DFT results

| Crystal | Space group | Theory | avg. NN distance at the B site (4 neighbors) [angstrom] |
|---|---|---|---|
| monoclinic B3AlSb4 | Pm | r2SCAN | 2.331 |
| monoclinic Ag2B2SeTe3 | C2 | r2SCAN | 2.250 |
| GaBAsSb | Cc | r2SCAN | 2.213 |
| monoclinic B3PAsSb | Cm | r2SCAN | 2.106 |